DFT results

[MACE-MPA-0+D3(BJ) (machine-learned potential)] NaY2AgSe4 (space group P2/m), neutral Se vacancy (next to 1 Ag, 2 Na and 3 Y), 32-atom cell, from the pure elements: energy of formation = 3.49 eV
[rev-vdW-DF2] ordered BiSbS0.5Te2.5 (space group #8), neutral S-on-Sb antisite defect (site 2 of 2), supercell size: 30 atoms, reference: pure elements: energy of formation = 1.33 eV
[DFT-HSE06] ordered Rb0.75K0.25H (space group #221), neutral K vacancy defect, supercell size: 32 atoms, reference: pure elements (remark: doubtful: it includes the strain energy of another functional's geometry): energy of formation = 3.32 eV
[DFT-HSE06] Pt5ZnAl2 (space group Cmmm), neutral Al-on-Zn antisite, 32-atom cell, from the pure elements (remark: doubtful: it includes the strain energy of another functional's geometry): energy of formation = -1.24 eV
[DFT-PBEsol] ordered In0.875Ga0.125Sb (space group #25), neutral Sb vacancy defect (site 2 of 6), supercell size: 32 atoms, reference: pure elements (remark: doubtful): energy of formation = 2.08 eV
[r2SCAN-L] Y2HfPt3Si4 (space group #115), neutral Hf self-interstitial, supercell size: 30 atoms, reference: pure elements (remark: doubtful: it includes the strain energy of another functional's geometry): energy of formation = 3.24 eV
[DFT-PBEsol] Hf3Zr3TiN8 (space group R-3m), neutral C interstitial, 60-atom cell, from the pure elements (remark: doubtful): energy of formation = 3.62 eV
[DFT-PBEsol] Mn4CuAl5 (space group #123), neutral Mn vacancy defect (site 2 of 2), supercell size: 40 atoms, reference: pure elements: energy of formation = 1.05 eV
[MS0] LiNbTe2 (space group #194), neutral Nb-on-Te antisite defect, supercell size: 32 atoms, reference: pure elements (remark: doubtful: it includes the strain energy of another functional's geometry): energy of formation = 4.82 eV
[DFT-HSE06] Ca6ZnAl (space group C2/m), neutral Ca vacancy (13-fold site), 32-atom cell, from the pure elements (remark: doubtful: it includes the strain energy of another functional's geometry): energy of formation = 1.84 eV
[DFT-PBEsol] Hf2TiPt9 (space group #123), neutral Pt vacancy defect (site 3 of 4), supercell size: 24 atoms, reference: pure elements: energy of formation = 2.43 eV
[DFT-r2SCAN] ZrNb2MoS8 (space group P3m1), neutral Mo-on-Nb antisite (site 2 of 2), 36-atom cell, from the pure elements (remark: doubtful: it includes the strain energy of another functional's geometry): energy of formation = 0.94 eV
[rev-vdW-DF2] Cd5ZnS4Te2 (space group #156), neutral S vacancy defect (site 1 of 4), supercell size: 36 atoms, reference: pure elements (remark: doubtful: it includes the strain energy of another functional's geometry): energy of formation = 2.69 eV
[r2SCAN+D3(BJ)-ATM+SOC] La2Zn4SnGe3 (space group P-4m2), neutral La vacancy, 30-atom cell, from the pure elements (remark: doubtful: it includes the strain energy of another functional's geometry): energy of formation = 2.71 eV
[DFT-HSE06] Sr2TiTaO6 (space group #225), neutral Sr-on-Ti antisite defect, supercell size: 40 atoms, reference: pure elements (remark: doubtful: it includes the strain energy of another functional's geometry): energy of formation = 4.40 eV
[PBEsol+D3] Ga5AlN6 (space group #21), neutral N vacancy defect (next to 4 Ga), supercell size: 24 atoms, reference: pure elements (remark: doubtful: it includes the strain energy of another functional's geometry): energy of formation = 4.09 eV